Simulation summary

r²SCAN molecular dynamics run on initially bare Cu(111), then modified (added N: 6.1 per nm²), recoil ejection of N from the surface, kick along the outward normal to the N atom, which has 4 N-Cu bonds to the surface and lies 0.16 Å below the highest atom, 0.66 nm² cell at 0 K, one trajectory after a recoil of 6.124 eV finished: vertical rise Δz of N at 5.98 fs = 0.54 Å, vertical rise Δz of N at 12.76 fs = 1.07 Å, vertical rise Δz of N at 19.92 fs = 1.50 Å, vertical rise Δz of N at 31.91 fs = 2.02 Å, vertical rise Δz of N at 47.44 fs = 2.54 Å, vertical rise Δz of N at 64.29 fs = 3.00 Å